Simulation summary

We ran DFT (r2SCAN) on a La substitutional on Sr (next to 4 P and 3 Pt) in PPt3Sr4 (Pmm2) (1-in-16 replacement) and found that its DOS near EF (about ±0.4 eV) is 0.329 states/eV per atom.
When a neutral Fe vacancy in ordered ReO3-type F6FeZr (32 atoms per supercell) is calculated with DFT-PBEsol, the DOS near EF (about ±0.4 eV) is 0.320 states/eV per atom, the degree of spin polarisation around EF is -100 %, the net μ_spin per cell is 14 μ_B and the highest spin magnetic moment among all atomic sites is 3.913 μ_B.
When a neutral Cu-on-Si antisite (4-fold site) in Ca2Cu4Si3Zn (P-4m2) (30 atoms per supercell) is calculated with N12, the DOS near EF (about ±0.4 eV) is 0.420 states/eV per atom.
We ran hybrid DFT (HSE06) on an Ir substitutional on Pt (4-fold site) in AlCa2Pt3Si4 (C222) (1-in-9 replacement) and found that its DOS near EF (about ±0.4 eV) is 0.309 states/eV per atom.
When Hf substituting for Zr (5-fold site) in Zr4N3 (P-1) (1 in 16) is calculated with optPBE-vdW, the DOS near EF (about ±0.4 eV) is 0.388 states/eV per atom.
We ran DFT (r2SCAN) on P substituting for Ge (next to 4 Si) in Sn2Si5C4Ge3 (Cm) (16.7% P) and found that its DOS near EF (about ±0.4 eV) is 0.157 states/eV per atom.
When a Sc substitutional on Ti (site 1 of 2) in C6NbTa3Ti2 (P3m1) (1-in-8 replacement) is calculated with OFR2, the DOS near EF (about ±0.4 eV) is 0.309 states/eV per atom.
We ran DFT (LDA) on a S substitutional on Sb (site 3 of 3) in AsIn6Sb5 (P-1) (1-in-10 replacement) and found that its DOS near EF (about ±0.4 eV) is 0.524 states/eV per atom.
When a Ga substitutional on Zn in RuYZn2 (I4/mmm) (1-in-16 replacement) is calculated with r²SCAN+SOC, the DOS near EF (about ±0.4 eV) is 0.374 states/eV per atom.
We ran HSE03 on LaScNi2Ga2 (P-3m1) and found that its DOS near EF (about ±0.4 eV) is 0.688 states/eV per atom.
We ran DFT-PBEsol on Ni substituting for Fe in Heusler FeCo2Ge (Fm-3m) (25% Ni) and found that its DOS near EF (about ±0.4 eV) is 0.858 states/eV per atom, its degree of spin polarisation around EF is -47.32 %, its net μ_spin per cell is 17.74 μ_B and its highest spin magnetic moment among all atomic sites is 2.782 μ_B.
When Cr substituting for V in Ti5VN3 (Cmmm) (1 in 4) is calculated with DFT-PBEsol, the DOS near EF (about ±0.4 eV) is 0.550 states/eV per atom, the degree of spin polarisation around EF is 0.37 %, the net μ_spin per cell is 0.683 μ_B and the highest spin magnetic moment among all atomic sites is 0.471 μ_B.
When Pd substituting for Ni in MoNiAl10 (R-3) (1 in 4) is calculated with DFT (r2SCAN), the DOS near EF (about ±0.4 eV) is 0.471 states/eV per atom.
When Ti2NbSi6 (C222) is calculated with MS-PBEl, the DOS near EF (about ±0.4 eV) is 0.314 states/eV per atom.
When a Hf substitutional on vanadium (site 1 of 2) in Se8SnV2Zr (P2/m) (1-in-4 replacement) is calculated with SOGGA, the DOS near EF (about ±0.4 eV) is 0.501 states/eV per atom, the degree of spin polarisation around EF is 52.95 %, the net μ_spin per cell is 2.783 μ_B and the highest spin magnetic moment among all atomic sites is 1.336 μ_B.
When a neutral Ni vacancy (4-fold site) in AuNi5Se8 (F-43m) (28 atoms per supercell) is calculated with DFT (r2SCAN), the DOS near EF (about ±0.4 eV) is 0.575 states/eV per atom.
We ran DFT (r2SCAN) on a Hf substitutional on Ca in CaIrLa (Pnma) (1-in-8 replacement) and found that its DOS near EF (about ±0.4 eV) is 0.649 states/eV per atom.
When a neutral Sc vacancy (next to 1 Au, 3 S and 2 Se) in AuS2Sc4Se (P2/m) (32 atoms per supercell) is calculated with DFT (r2SCAN), the DOS near EF (about ±0.4 eV) is 0.540 states/eV per atom.
We ran DFT (r2SCAN) on CaCu4Mg2 (I4/mmm) and found that its DOS near EF (about ±0.4 eV) is 0.366 states/eV per atom.
When a neutral Pt vacancy in Mo5Pt4 (I4/mmm) (27 atoms per supercell) is calculated with hybrid DFT (HSE06), the DOS near EF (about ±0.4 eV) is 0.661 states/eV per atom.
When AgIn (P6/mmm) is calculated with SG4, the DOS near EF (about ±0.4 eV) is 0.363 states/eV per atom.
When Mn4NbP2(001) surface (P42/mnm) (7.2 Å slab) is calculated with hybrid DFT (HSE06), the DOS near EF (about ±0.4 eV) is 0.469 states/eV per atom.
When a Hf substitutional on Sc in GePt5Sc2 (Pbam) (1-in-8 replacement) is calculated with hybrid DFT (HSE06) (remark: doubtful: the cells may differ in a second way, such as a distortion that only some of them made, so their differences needn't come from the stated change), the DOS near EF (about ±0.4 eV) is 0.431 states/eV per atom.
When a neutral Ca-on-In antisite in CaCu4In (F-43m) (24 atoms per supercell) is calculated with DFT-PBEsol, the DOS near EF (about ±0.4 eV) is 0.377 states/eV per atom.
When Nb3Ti (P4/mmm) is calculated with hybrid DFT (HSE06), the DOS near EF (about ±0.4 eV) is 1.272 states/eV per atom.
We ran DFT (r2SCAN) on Pd substituting for Ni in NiCu3 (I4/mmm) (1 in 8) and found that its DOS near EF (about ±0.4 eV) is 0.530 states/eV per atom.
We ran DFT-PBEsol on Au2Ir3La4Rh (Cm) and found that its DOS near EF (about ±0.4 eV) is 0.616 states/eV per atom, its GH is 22.76 GPa, its Young's modulus (Voigt–Reuss–Hill average) is 63.33 GPa, its maximum phonon frequency at Γ (simulation cell) is 163.4 cm^-1, its E_mix (ref. La2Rh2Au and La2Ir2Au, both Cmmm) is 0.767 meV atom⁻¹ and its Poisson's ratio (Hill) is 0.391.
We ran HISS on a neutral Co-on-Y antisite in Co4MnY (F-43m) (24 atoms per supercell) and found that its DOS near EF (about ±0.4 eV) is 0.262 states/eV per atom, its degree of spin polarisation around EF is -19.72 % and its highest spin magnetic moment among all atomic sites is 4.172 μ_B.
We ran vdW-DF-cx on a Pd substitutional on Ni in AlGeNi (F-43m) (1-in-8 replacement) and found that its DOS near EF (about ±0.4 eV) is 0.324 states/eV per atom.
When a neutral Ag-on-Se antisite in AgS2SeY4 (P2/m) (32 atoms per supercell) is calculated with DFT-PBEsol, the DOS near EF (about ±0.4 eV) is 0.529 states/eV per atom.
We ran r²SCAN+rVV10 on a neutral Y-on-Mn antisite in YMn2B2 (I4/mmm) (25-atom cell) and found that its DOS near EF (about ±0.4 eV) is 0.544 states/eV per atom, its degree of spin polarisation around EF is -0.17 %, its net μ_spin per cell is 17.06 μ_B and its highest spin magnetic moment among all atomic sites is 2.388 μ_B.
We ran DFT (r2SCAN) on a Sb substitutional on Sn (next to 1 Ge and 3 Sn) in Ge7Si2Sn3 (P3m1) (1-in-9 replacement) and found that its DOS near EF (about ±0.4 eV) is 0.206 states/eV per atom.